gas-phase DEA reaction SiH₂ClI + e⁻ → SiHClI + H⁻ | CCSD(T)//ωB97X-D3(BJ) (remark: not checked against measurements) | thermochemical threshold at 0 K 3.08 eV
dissociative attachment process e + (CH₂SiH₃)₂ → H + SiH₃CHCH₂SiH₃⁻ in the gas phase, parent molecule: 1,4-disilabutane | CCSD(T)//ωB97X-D3(BJ) (remark: not checked against measurements) | thermochemical threshold at 0 K 2.98 eV